DFT results

| formula | symmetry | functional | remark | energy of mixing from MgIn and MgZn in the P-6m2 structure [meV/atom] |
|---|---|---|---|---|
| Mg6Zn5In | Imm2 | PBEsol | doubtful: it includes the strain energy of another functional's geometry | -12.61 |